First-principles data

We ran DFT-r2SCAN on EuZnSbF [P4/nmm] and found that its stiffness coefficient c11 is 112 GPa, its stiffness coefficient c12 is 24.2 GPa, its stiffness coefficient c13 is 37.6 GPa, its stiffness coefficient c33 is 63.1 GPa, its stiffness coefficient c44 is 19.1 GPa and its stiffness coefficient c66 is 18.4 GPa.
We ran DFT-r2SCAN on Y3IrPdAgIn3 [P-6, no. 174] and found that its stiffness coefficient c11 is 141 GPa, its stiffness coefficient c12 is 63.7 GPa, its stiffness coefficient c13 is 76.7 GPa, its stiffness coefficient c33 is 111 GPa and its stiffness coefficient c44 is 52.5 GPa.
When the Zr-Ta-Ru compound ZrTa2Ru3 [P4/mmm, no. 123] is calculated with DFT-r2SCAN, the stiffness coefficient c11 is 391 GPa, the stiffness coefficient c12 is 138 GPa, the stiffness coefficient c13 is 148 GPa, the stiffness coefficient c33 is 276 GPa, the stiffness coefficient c44 is 61.9 GPa and the stiffness coefficient c66 is 73.1 GPa.
When Pt2NiGa [I4/mmm] is calculated with DFT-r2SCAN, the stiffness coefficient c11 is 295 GPa, the stiffness coefficient c12 is 185 GPa, the stiffness coefficient c13 is 181 GPa, the stiffness coefficient c33 is 273 GPa, the stiffness coefficient c44 is 91.7 GPa and the stiffness coefficient c66 is 112 GPa.
We ran DFT-r2SCAN on the Ca-Cu-Zn compound CaCuZn [Pnma, no. 62] and found that its stiffness coefficient c11 is 82.4 GPa, its stiffness coefficient c12 is 41.3 GPa, its stiffness coefficient c13 is 35.9 GPa, its stiffness coefficient c22 is 85.1 GPa, its stiffness coefficient c23 is 59.8 GPa and its stiffness coefficient c33 is 75.0 GPa.
We ran DFT-r2SCAN on the Dy-Au-In compound DyAuIn [P-62m, no. 189] and found that its stiffness coefficient c11 is 158 GPa, its stiffness coefficient c12 is 56.2 GPa, its stiffness coefficient c13 is 84.3 GPa, its stiffness coefficient c33 is 101 GPa and its stiffness coefficient c44 is 63.8 GPa.
We ran DFT-r2SCAN on AuInAs2 [C2/m] and found that its stiffness coefficient c11 is 165 GPa, its stiffness coefficient c12 is 30.4 GPa, its stiffness coefficient c13 is 34.0 GPa, its stiffness coefficient c22 is 105 GPa, its stiffness coefficient c23 is 46.0 GPa and its stiffness coefficient c33 is 64.7 GPa.
When the W-Co-Pt compound WCoPt6 [C2/m, no. 12] is calculated with DFT-r2SCAN, the stiffness coefficient c11 is 396 GPa, the stiffness coefficient c12 is 216 GPa, the stiffness coefficient c13 is 177 GPa, the stiffness coefficient c22 is 368 GPa, the stiffness coefficient c23 is 232 GPa and the stiffness coefficient c33 is 393 GPa.
We ran DFT-r2SCAN on YNiCu [Pmma] and found that its stiffness coefficient c44 is 20.8 GPa, its stiffness coefficient c55 is 15.9 GPa and its stiffness coefficient c66 is 33.9 GPa.
We ran DFT-r2SCAN on CoNi3 [Imm2] and found that its stiffness coefficient c11 is 392 GPa, its stiffness coefficient c12 is 129 GPa, its stiffness coefficient c13 is 151 GPa, its stiffness coefficient c22 is 397 GPa, its stiffness coefficient c23 is 143 GPa and its stiffness coefficient c33 is 363 GPa.
We ran DFT-r2SCAN on CuZrTiO5 (copper zirconium titanium oxide) [P212121, no. 19] and found that its stiffness coefficient c11 is 294 GPa, its stiffness coefficient c12 is 141 GPa, its stiffness coefficient c13 is 99.0 GPa, its stiffness coefficient c22 is 250 GPa, its stiffness coefficient c23 is 98.0 GPa and its stiffness coefficient c33 is 215 GPa.
We ran r²SCAN+rVV10 on ScPS4 (scandium thiophosphate) [P21/c, no. 14] and found that its stiffness coefficient c44 is 18.3 GPa, its stiffness coefficient c55 is 24.7 GPa, its stiffness coefficient c66 is 10.4 GPa, its stiffness coefficient c15 is -10.4 GPa, its stiffness coefficient c25 is -4.2 GPa and its stiffness coefficient c35 is -20.7 GPa.
We ran DFT-r2SCAN on SrLaPd4Ge4 (strontium lanthanum palladium germanide) [P4/mmm, no. 123] and found that its stiffness coefficient c11 is 163 GPa, its stiffness coefficient c12 is 53.2 GPa, its stiffness coefficient c13 is 79.0 GPa, its stiffness coefficient c33 is 136 GPa, its stiffness coefficient c44 is 44.9 GPa and its stiffness coefficient c66 is 28.8 GPa.
We ran DFT-r2SCAN on Sc2NbC2 (scandium niobium carbide) [R-3m, no. 166] and found that its stiffness coefficient c11 is 331 GPa, its stiffness coefficient c12 is 76.0 GPa, its stiffness coefficient c13 is 35.9 GPa, its stiffness coefficient c33 is 230 GPa, its stiffness coefficient c44 is 7.1 GPa and its stiffness coefficient c14 is -9.3 GPa.
We ran DFT-r2SCAN on LaPd6Ge4 (lanthanum palladium germanide) [P-6m2, no. 187] and found that its stiffness coefficient c11 is 204 GPa, its stiffness coefficient c12 is 122 GPa, its stiffness coefficient c13 is 119 GPa, its stiffness coefficient c33 is 191 GPa and its stiffness coefficient c44 is 44.4 GPa.
We ran DFT-r2SCAN on WCrSi4 [C2/m] and found that its stiffness coefficient c46 is 8.2 GPa.
When 4H-elemental silver is calculated with DFT-r2SCAN, the stiffness coefficient c11 is 147 GPa, the stiffness coefficient c12 is 91.1 GPa, the stiffness coefficient c13 is 72.7 GPa, the stiffness coefficient c33 is 163 GPa and the stiffness coefficient c44 is 19.9 GPa.
When Hf2ON2 [P1] is calculated with DFT-r2SCAN, the stiffness coefficient c45 is 8.4 GPa, the stiffness coefficient c46 is -0.5 GPa and the stiffness coefficient c56 is -0.9 GPa.
When Zr3IrPt2Al3 [P-62m] is calculated with DFT-r2SCAN, the stiffness coefficient c11 is 205 GPa, the stiffness coefficient c12 is 156 GPa, the stiffness coefficient c13 is 137 GPa, the stiffness coefficient c33 is 228 GPa and the stiffness coefficient c44 is 77.2 GPa.
We ran DFT-r2SCAN on meisserite (Na5UO2(HSO4)(SO4)3·H2O) and found that its stiffness coefficient c45 is 2.9 GPa, its stiffness coefficient c46 is -1.6 GPa and its stiffness coefficient c56 is -0.7 GPa.
We ran DFT-r2SCAN on Ti4V2Al3C3 [C2/c] and found that its stiffness coefficient c46 is -0.1 GPa.
When SnV3O9 (tin vanadium oxide) [Cc, no. 9] is calculated with r²SCAN+U, the stiffness coefficient c44 is 16.0 GPa, the stiffness coefficient c55 is 36.7 GPa, the stiffness coefficient c66 is 35.5 GPa, the stiffness coefficient c15 is -8.0 GPa, the stiffness coefficient c25 is 5.6 GPa and the stiffness coefficient c35 is 9.5 GPa.
We ran DFT-r2SCAN on Sc2Pd3Ge2 (scandium palladium germanide) [C2/m, no. 12] and found that its stiffness coefficient c46 is 8.6 GPa.
We ran DFT-r2SCAN on the La-Pd-In-Ga compound LaPdIn4Ga2 [P4/mmm, no. 123] and found that its stiffness coefficient c11 is 111 GPa, its stiffness coefficient c12 is 45.8 GPa, its stiffness coefficient c13 is 60.0 GPa, its stiffness coefficient c33 is 117 GPa, its stiffness coefficient c44 is 39.8 GPa and its stiffness coefficient c66 is 27.9 GPa.
We ran DFT-r2SCAN on wurtzite cadmium(II) oxide and found that its stiffness coefficient c11 is 142 GPa, its stiffness coefficient c12 is 111 GPa, its stiffness coefficient c13 is 93.9 GPa, its stiffness coefficient c33 is 91.9 GPa and its stiffness coefficient c44 is 19.5 GPa.
When WMn2P12 [C2/c] is calculated with DFT-r2SCAN, the stiffness coefficient c11 is 299 GPa, the stiffness coefficient c12 is 71.0 GPa, the stiffness coefficient c13 is 82.6 GPa, the stiffness coefficient c22 is 367 GPa, the stiffness coefficient c23 is 47.8 GPa and the stiffness coefficient c33 is 326 GPa.
When Mg17Ga12 [I-43m] is calculated with DFT-r2SCAN, the stiffness coefficient c11 is 88.9 GPa, the stiffness coefficient c12 is 32.5 GPa and the stiffness coefficient c44 is 17.0 GPa.
We ran r²SCAN+rVV10 on C22H24N6O12Zn2 [P-1, no. 2] and found that its stiffness coefficient c24 is -5.1 GPa, its stiffness coefficient c25 is 3.0 GPa, its stiffness coefficient c26 is -19.8 GPa, its stiffness coefficient c34 is -7.7 GPa, its stiffness coefficient c35 is 2.0 GPa and its stiffness coefficient c36 is -9.0 GPa.
We ran DFT-r2SCAN on La2Ru2Ga2C [C2/m] and found that its stiffness coefficient c46 is -4.7 GPa.
We ran DFT-r2SCAN on CaYAuSe3 [P21/m] and found that its stiffness coefficient c44 is 25.1 GPa, its stiffness coefficient c55 is 14.0 GPa, its stiffness coefficient c66 is 31.5 GPa, its stiffness coefficient c15 is -4.5 GPa, its stiffness coefficient c25 is 5.9 GPa and its stiffness coefficient c35 is 8.7 GPa.
When CuAs2Te [C2/m, no. 12] is calculated with DFT-r2SCAN, the stiffness coefficient c11 is 165 GPa, the stiffness coefficient c12 is 39.0 GPa, the stiffness coefficient c13 is 38.0 GPa, the stiffness coefficient c22 is 122 GPa, the stiffness coefficient c23 is 51.6 GPa and the stiffness coefficient c33 is 79.9 GPa.
When C12H24CdCl6N4O2 [P-1, no. 2] is calculated with r²SCAN+rVV10, the stiffness coefficient c44 is 11.1 GPa, the stiffness coefficient c55 is 5.8 GPa, the stiffness coefficient c66 is 11.7 GPa, the stiffness coefficient c14 is 0.6 GPa, the stiffness coefficient c15 is -1.5 GPa and the stiffness coefficient c16 is -1.6 GPa.